Fe5Ga3 [Cmmm] by r²SCAN => net magnetic moment μ 1.63 μB per atom
Ra8Ga8O19 [C2/m, No. 12] by HSE06 => computed bandgap 2.40 eV
Mn3Cr(PO4)4 [Pm] by r2SCAN+U => maximum local moment m_max 3.30 μ_B, saturation magnetization 0.04 T, ferromagnetic stabilization energy relative to the lowest competing magnetic order -8 meV per magnetic atom
terbium antimonide [Pm-3m, No. 221] by r²SCAN => a* − b* 0.6
AgCd2BS4 [Pmn21] by r²SCAN => V/N 20.6 Å^3/atom
Hg4ZnSe5 [R3m] by HSE06+D3 => enthalpy of formation -0.37 eV per atom
Ba8AuBi5 [I-4, No. 82] by r²SCAN => λ (r2SCAN, 0.1 holes/atom) 0.59, ω_log (r2SCAN, 0.1 holes/atom) 5.9 meV, r2SCAN superconducting transition temperature from anisotropic theory with 0.1 holes per atom 1.5 K, r2SCAN superconducting transition temperature at a doping of 0.1 holes per atom 1.4 K
MgAlCrS4 [Pnma, No. 62], temperature: 300 by r2SCAN+rVV10 => four-phonon scattering fraction for heat-carrying modes at 300 K from the Boltzmann transport equation with r2SCAN 4.4 %, Λ50 at 300 K (phonon BTE, r2SCAN) 57.0 nm